DFT results

Task: estimate the r2SCAN meta-GGA result for Cu2B2TeS3 (space group C2).
Answer: E_form -0.25 eV/atom

Q: What does r2SCAN meta-GGA give for Cu5In (space group P-62m)?
A: The E_form is 0.01 eV/atom.

Q: What does r2SCAN meta-GGA give for La5ZnPb3 (space group P63/mcm)?
A: The E_form is -0.69 eV/atom.

Q: What does r2SCAN meta-GGA give for Cs4Au7Sn2 (space group R-3m)?
A: The E_form is -0.42 eV/atom.

Q: What does r2SCAN meta-GGA give for BeCdGe2As4 (space group I-4)?
A: The E_form is -0.16 eV/atom.

Task: estimate the r2SCAN meta-GGA result for CaMoN3 (space group C2/m).
Answer: E_form -0.76 eV/atom

Q: What does r2SCAN meta-GGA give for ordered V5Ge1.5Si1.5 (space group Fmm2)?
A: The E_form is -0.54 eV/atom.

Task: estimate the HSE06 hybrid DFT result for Sc2Te3 (space group R-3m).
Answer: E_form -1.39 eV/atom

Task: estimate the r2SCAN meta-GGA result for Fe (space group Im-3m) (NSP calculation).
Answer: E_form 1.05 eV/atom

Task: estimate the HSEsol result for BaZnS2 (space group Pnma).
Answer: E_form -1.64 eV/atom

Task: estimate the r2SCAN meta-GGA result for Ca2Al2Sn2O9 (space group Pbcn).
Answer: E_form -2.79 eV/atom

As measured, GeO2 (phase not stated) has a formation enthalpy of -1.9 eV/atom (298 K).
Task: estimate the r2SCAN meta-GGA result for GeO2 (space group Fdd2).
Answer: E_form -1.69 eV/atom

Task: estimate the r2SCAN+D4 result for AlS (space group R3m).
Answer: E_form -1.01 eV/atom

As measured, MoO3 (Pnma) has a formation enthalpy of -180 kcal/mol.
Q: What does r2SCAN+U give for beta′-MoO3 (space group P21/c)?
A: The E_form is -1.90 eV/atom.

Task: estimate the HSE06 hybrid DFT result for TaNbO5 (space group Pnma).
Answer: E_form -2.79 eV/atom

In the lab, PdTe (P63/mmc) shows a formation enthalpy of -9 kcal/mol (298 K).
Task: estimate the r2SCAN+rVV10 result for kotulskite (PdTe) (space group P63/mmc).
Answer: E_form -0.36 eV/atom

Q: What does r2SCAN+rVV10 give for Au2Sb (space group P-3m1)?
A: The E_form is 0.04 eV/atom.

Q: What does HSE06 hybrid DFT give for tetragonal tungsten bronze Sr3Nb5O15?
A: The E_form is -2.92 eV/atom.

Q: What does r2SCAN meta-GGA give for ScTi2N2 (space group Immm)?
A: The E_form is -1.70 eV/atom.

Task: estimate the r2SCAN meta-GGA result for YInO3 (space group Pnma).
Answer: E_form -2.82 eV/atom

In the lab, KI3 (phase not stated) shows a formation enthalpy of -76.6 kcal/mol, or -0.83 eV/atom (298 K).
Q: What does r2SCAN meta-GGA give for KI3 (space group Pnma)?
A: The E_form is -0.87 eV/atom.

As measured, Nb2C (β) has a formation enthalpy of -195 kJ/mol (298.15 K).
Task: estimate the rev-vdW-DF2 result for Nb2C (space group P-3m1).
Answer: E_form -0.53 eV/atom

Task: estimate the HSEsol result for CdZn2Te3 (space group Cc).
Answer: E_form -0.56 eV/atom

Task: estimate the r2SCAN+rVV10 result for inverse spinel Zn2SnO4 (space group Imma).
Answer: E_form -1.77 eV/atom